DFT results

O vacancy with added Cl near the interface of Al₂O₃ on cation-terminated In₀.₅Ga₀.₅As(001), 0.1 Å into the In0.5Ga0.5As from interface 1, the upper cation-terminated (001) face of In0.5Ga0.5As against Al2O3 / TASK (remark: one site in one model; one charge is only metastable; includes a wider rearrangement of the stack; its depth differs with its charge; the same calculation in HSE06 missed its lab check) / transition level above valence band of In0.5Ga0.5As (0/-1): -0.15 eV